Simulation summary

* one Pd atom on free-standing pristine graphene, at 4% biaxial tension, where it lands: r²SCAN+rVV10 (remark: this method missed its lab check) distance from the sheet's mid-plane 2.03 Å
* the transition state of the gas-phase oxidative addition RhH(CO)3 + H2O → RhH2(OH)(CO)3, singlet path: ωB97X-D3(BJ) magnitude of the imaginary frequency 1214 cm-1, total Hirshfeld charge on the first reactant's atoms 0.20 e
* free-standing α-Al2O3(01-12) thin film (corundum, R-3c, 5 cation layers), indexed with a = 4.8 Å, b = 4.8 Å, c = 13.0 Å, no adsorbates: r²SCAN+rVV10 (remark: not checked against measurements; the k-mesh can miss a band edge) ionisation energy (face with the higher vacuum level) 7.65 eV, ionisation energy (face with the lower vacuum level) 5.79 eV, electron affinity (face with the higher vacuum level) 3.63 eV, electron affinity (face with the lower vacuum level) 1.77 eV, computed band gap (counting any surface states) 4.0 eV
* a-SiO2 slab with 4.1 surface OH per nm², reaction O-H* + Ru(EtCp)2 → O-Ru(EtCp)* + EtCpH (Ru(EtCp)2 = bis(ethylcyclopentadienyl)ruthenium) at a full inhibitor layer of (3-aminopropyl)triethoxysilane (bound by APTES + H* → SiC7H18NO2* + C2H6O; 1.4 per nm²), slab cell with a surface area of 1.45 nm²: ωB97M-V//r²SCAN+rVV10 (remark: not checked against measurements; an unconfirmed saddle; one patch of a glass that a learned potential made; the slab has a lower form) transition-state energy (relative to the separated reactants) 1.90 eV, activation barrier (from the adsorbed state) 2.89 eV
* nitrogen vacancy near the Al2O3/Al0.25Ga0.75N(0001) interface, 4.0 Å into Al0.25Ga0.75N from interface 1, Ga face (0001) of Al0.25Ga0.75N against Al2O3, site bonded to 2 Al + 2 Ga: HISS (remark: one site in one model; shallow levels aren't counted) stable charge with the Fermi level at the VBM of Al0.25Ga0.75N 3 e, stable charge with the Fermi level at the CBM of Al0.25Ga0.75N -1 e
* cleavage of chlorine from surface-bound TiCl4, with TiCl3 and Cl both staying adsorbed, on C54-TiSi2(111) terminated by silicon: r²SCAN+rVV10//rev-vdW-DF2 (remark: this method puts whole depositions too far uphill) reaction energy (each species adsorbed separately) -0.07 eV
* WSi2 [I4/mmm], Ta migration by the interstitial mechanism: DFT (r2SCAN) (remark: not checked against measurements) migration barrier (within the (001) plane) 1.93 eV, upper bound on the migration barrier (in all three dimensions) 4.05 eV, energy of the true interstitial above the lowest form, where it takes a host atom's site 0.49 eV, migration barrier as a true interstitial, never resting on a host atom's site 1.44 eV
* Hf2Si (dihafnium silicide) [No. 140], point defect Hf_i: PBEsol + transition-state theory with r²SCAN vibrations (remark: the same calculation in r2SCAN missed its lab check on diffusion in compounds; a lower path may exist) log10 of the defect's own diffusion coefficient in cm²/s at 300 °C (in the basal plane) -4.2